DFT results

formula  symmetry  theory  result
LaIrZn2Al  No. 44  DFT (r2SCAN)  elastic constant (C44) 38.5 GPa; elastic constant (C55) 41.5 GPa; elastic constant (C66) 11.2 GPa
Magnéli phase V6O11  -  r2SCAN+U  elastic constant (C45) 0.9 GPa; elastic constant (C46) -13.9 GPa; elastic constant (C56) -15.9 GPa